DFT results

| Compound | Symmetry | System | Functional | Remark | net μ_spin per cell [Bohr magnetons] | max. atomic spin moment ms [Bohr magnetons] |
|---|---|---|---|---|---|---|
| BaSi6N8 | Imm2, #44 | C incorporated on the N sublattice (C(N)) (site 1 of 3), 12.5% C | PBE | - | 1 | 0.286 |
| MgCdTe2 | P3m1, #156 | Sb incorporated on the Te sublattice (Sb(Te)) (next to 3 Cd and 1 Mg), 1 in 18 | PBEsol | doubtful | 0.485 | 0.081 |
| InGaSeTe | P3m1 | Sb substituting for Te (next to 3 Ga), 1 in 8 | PBE+D3(BJ) | doubtful | 0.317 | 0.025 |
| TiSi3C4 | P3m1 | N substituting for C (site 4 of 4), 1 in 16 | vdW-DF-cx | doubtful | 0.331 | 0.077 |
| AgScS2 | R3m, #160 | neutral Sc-site vacancy (V(Sc)), 28-atom cell | MS2 | doubtful: the moment doesn't fit the electron count, so bands are partly filled on this k-mesh | 0.559 | 0.046 |
| Cs4PCl | Pmc21, #26 | neutral Cl antisite on the P site (Cl(P)), 24-atom cell | PBE0 | - | 0.000 | 0.000 |
| WMoO6 | Amm2, #38 | vanadium incorporated on the Mo sublattice, 1 in 4 | WC | doubtful | 0.329 | 0.036 |
| HfO2 | Pca21, #29 | neutral Hf-site vacancy (V(Hf)), 24-atom cell | PBE | - | 4 | 0.720 |